First-principles data

| crystal | space group | case | method | remark | result |
|---|---|---|---|---|---|
| Mo2C | Pbcn | ζ-Fe2N-type structure, axes a < c < b | r2SCAN | - | Mo Bader charge in its MoC_3 coordination unit 0.78 e; C Bader charge in its CMo_6 coordination unit -1.56 e |
| the aqueous half-reaction [Sn(HPO4)(OH)3(H2O)2]⁻ + 2 H⁺ + 2 e⁻ ⇌ [Sn(HPO4)(OH)(H2O)]⁻ + 3 H2O | - | ligand, in any protonation state: phosphate | PBE0-D3(BJ)/SMD//B3LYP-D4 with no outer waters | the same calculation in ωB97M-V/SMD missed its lab check; the method's mean absolute error on like measurements is 0.38 V | standard electrode potential relative to the standard hydrogen electrode (SHE) 0.39 V |